First-principles data

According to r2SCAN+U shifted to the HSE06 gap, thulium orthoferrite (P6₃cm, No. 185) has a real part of the refractive index at 589 nm with the electric field perpendicular to c of 2.13 and a n (E ∥ c, λ = 589 nm) of 2.18.
At the r2SCAN shifted to the HSE06 gap level, CaPdAs (Pnma) shows a refractive index at 589 nm for light polarized along a of 4.59, a refractive index at 589 nm for light polarized along b of 3.71 and a n (E ∥ c, λ = 589 nm) of 4.15.
According to r2SCAN shifted to the HSE06 gap with spin–orbit coupling, BiSrCsBr₆ (P312, No. 149) has a real part of the refractive index at 589 nm with the electric field perpendicular to c of 1.98 and a n (E ∥ c, λ = 589 nm) of 1.97.
At the r2SCAN+rVV10 shifted to the HSE06 gap level, C24H24N2O8 (P-1) shows a refractive index n at 23° from [010] (λ = 589 nm) of 1.55, a n(589 nm) at 30° from the a axis of 1.86 and a principal refractive index at 589 nm (axis inclined 27° to c) of 2.17.
Experimentally, Al2Si2O7 (high-pressure phase) has a refractive index of 1.757 (at 589 nm, mean index, synthesised above about 100 kbar, possible OH content). At the r2SCAN shifted to the HSE06 gap level, Al₂Si₂O₇ (C2/m, No. 12) shows a principal refractive index at 589 nm (axis inclined 30° to c) of 1.66, a refractive index at 589 nm for light polarized along b of 1.66 and a n(589 nm) at 16° from the a axis of 1.70.
According to r2SCAN shifted to the HSE06 gap, SrSeO3 (Pnma) has a refractive index at 589 nm for light polarized along a of 1.82, a refractive index at 589 nm for light polarized along b of 1.89 and a n (E ∥ c, λ = 589 nm) of 1.88.
Experiment gives As2O3 (claudetite) a refractive index of 1.92 (biaxial crystal). Experiment gives As2O3 (phase not stated) a refractive index of 1.755 (at 589 nm, 3-coordinate polymorph). According to r2SCAN+rVV10 shifted to the HSE06 gap, As2O3 (P42/n) has a real part of the refractive index at 589 nm with the electric field perpendicular to c of 1.97 and a n (E ∥ c, λ = 589 nm) of 1.83.
At the r2SCAN+rVV10 shifted to the HSE06 gap level, ReCsO₂F₄ (P4̄2₁m, No. 113) shows a real part of the refractive index at 589 nm with the electric field perpendicular to c of 1.60 and a n (E ∥ c, λ = 589 nm) of 1.61.
According to r2SCAN+rVV10 shifted to the HSE06 gap, Cs2CuCl3 (C2/c) has a n(589 nm) at 16° from the a axis of 1.68, a principal refractive index at 589 nm (axis inclined 41° to c) of 1.73 and a refractive index at 589 nm for light polarized along b of 1.73.
According to r2SCAN+rVV10 shifted to the HSE06 gap, DyGdBr₆ (C2, No. 5) has a refractive index at 589 nm normal to the ab plane of 1.85, a refractive index at 589 nm for light polarized along a of 1.88 and a refractive index at 589 nm for light polarized along b of 1.89.
According to r2SCAN+rVV10 shifted to the HSE06 gap, RbSn3Cl7 (C2/m) has a principal refractive index at 589 nm (axis inclined 25° to c) of 2.19, a n(589 nm) at 41° from the a axis of 2.27 and a refractive index at 589 nm for light polarized along b of 2.38.
According to r2SCAN+rVV10 shifted to the HSE06 gap, VSrCsSe₄ (P2₁/m, No. 11) has a principal refractive index at 589 nm (axis inclined 45° to c) of 2.72, a n(589 nm) at 25° from the a axis of 3.20 and a refractive index at 589 nm for light polarized along b of 3.26.
At the r2SCAN shifted to the HSE06 gap level, Zr₆Li₆HCl₁₈ (P1, No. 1) shows a principal refractive index at 589 nm (axis inclined 55° to c) of 2.02, a n(589 nm) at 28° from the a axis of 2.06 and a refractive index n at 25° from [010] (λ = 589 nm) of 2.19.
According to r2SCAN+rVV10 shifted to the HSE06 gap, KHIBr (Pm) has a n(589 nm) at 31° from the a axis of 1.62, a refractive index at 589 nm for light polarized along b of 1.63 and a principal refractive index at 589 nm (axis inclined 41° to c) of 1.94.
At the r2SCAN+U+rVV10 shifted to the HSE06 gap level, MnHg₂CsCl₈ (P1̄, No. 2) shows a n(589 nm) at 32° from the a axis of 1.79, a refractive index n at 39° from [010] (λ = 589 nm) of 2.01 and a principal refractive index at 589 nm (axis inclined 24° to c) of 2.15.
According to r2SCAN+U shifted to the HSE06 gap, Y2NiCoO6 (R-3) has a real part of the refractive index at 589 nm with the electric field perpendicular to c of 3.87 and a n (E ∥ c, λ = 589 nm) of 3.81.
At the r2SCAN+rVV10 shifted to the HSE06 gap level, C₂₈H₁₈N₆ (P1̄, No. 2) shows a principal refractive index at 589 nm (axis inclined 53° to c) of 1.01, a n(589 nm) at 16° from the a axis of 1.11 and a refractive index n at 42° from [010] (λ = 589 nm) of 2.13.
At the r2SCAN+U+rVV10 shifted to the HSE06 gap level, WTl₂OF₅ (I4mm, No. 107) shows a real part of the refractive index at 589 nm with the electric field perpendicular to c of 1.85 and a n (E ∥ c, λ = 589 nm) of 1.96.
According to r2SCAN shifted to the HSE06 gap, V₉Se₈ (P1, No. 1) has a refractive index n at 12° from [010] (λ = 589 nm) of 3.79, a n(589 nm) at 24° from the a axis of 3.77 and a principal refractive index at 589 nm (axis inclined 45° to c) of 4.03.
At the r2SCAN shifted to the HSE06 gap level, AmK₂P₄O₁₂ (I4̄, No. 82) shows a real part of the refractive index at 589 nm with the electric field perpendicular to c of 1.64 and a n (E ∥ c, λ = 589 nm) of 1.66.
According to r2SCAN shifted to the HSE06 gap, Ta₂LaCsO₇ (P4/mmm, No. 123) has a real part of the refractive index at 589 nm with the electric field perpendicular to c of 1.98 and a n (E ∥ c, λ = 589 nm) of 2.03.
According to r2SCAN+rVV10 shifted to the HSE06 gap, C22H18Cl2N2Pd (P-1) has a refractive index n at 24° from [010] (λ = 589 nm) of 1.71, a n(589 nm) nearly ⊥ bc of 1.97 and a principal refractive index at 589 nm (axis inclined 41° to c) of 2.12.
At the r2SCAN+rVV10 shifted to the HSE06 gap level, Cs2GdScSe4 (P-3m1) shows a real part of the refractive index at 589 nm with the electric field perpendicular to c of 2.61 and a n (E ∥ c, λ = 589 nm) of 2.45.
At the r2SCAN shifted to the HSE06 gap level, dietzeite (Ca₂CrO₄(IO₃)₂·H₂O) shows a n(589 nm) at 23° from the a axis of 1.95, a refractive index at 589 nm for light polarized along b of 1.95 and a principal refractive index at 589 nm (axis inclined 40° to c) of 1.99.
At the r2SCAN shifted to the HSE06 gap level, KNaBa₂B₂O₆ (C2/m, No. 12) shows a principal refractive index at 589 nm (axis inclined 31° to c) of 1.69, a refractive index at 589 nm for light polarized along b of 1.73 and a n(589 nm) at 21° from the a axis of 1.73.
According to r2SCAN+U shifted to the HSE06 gap, RaEuCuFeO5 (P4mm) has a real part of the refractive index at 589 nm with the electric field perpendicular to c of 2.44 and a n (E ∥ c, λ = 589 nm) of 2.10.
At the r2SCAN+U+rVV10 shifted to the HSE06 gap level, CrMnKCl₅ (C2/c, No. 15) shows a n(589 nm) at 6° from the a axis of 1.69, a refractive index at 589 nm for light polarized along b of 1.72 and a 589 nm index of refraction with vibration direction nearly normal to (001) of 1.75.
At the r2SCAN shifted to the HSE06 gap level, NpAlCaO₆ (P3̄1c, No. 163) shows a real part of the refractive index at 589 nm with the electric field perpendicular to c of 2.22 and a n (E ∥ c, λ = 589 nm) of 2.03.
According to r2SCAN+rVV10 shifted to the HSE06 gap, C₂₆H₄₈Cl₂P₂Pd (P1, No. 1) has a refractive index n at 46° from [010] (λ = 589 nm) of 1.68, a n(589 nm) at 22° from the a axis of 1.74 and a principal refractive index at 589 nm (axis inclined 30° to c) of 1.77.
According to r2SCAN shifted to the HSE06 gap, Rh₃LiCs₂F₁₂ (R3̄m, No. 166) has a real part of the refractive index at 589 nm with the electric field perpendicular to c of 1.78 and a n (E ∥ c, λ = 589 nm) of 1.70.
At the r2SCAN shifted to the HSE06 gap level, HfNbO4 (I41md) shows a real part of the refractive index at 589 nm with the electric field perpendicular to c of 2.21 and a n (E ∥ c, λ = 589 nm) of 2.43.
At the r2SCAN shifted to the HSE06 gap level, CuCe₃GeS₇ (P6₃, No. 173) shows a real part of the refractive index at 589 nm with the electric field perpendicular to c of 2.52 and a n (E ∥ c, λ = 589 nm) of 2.46.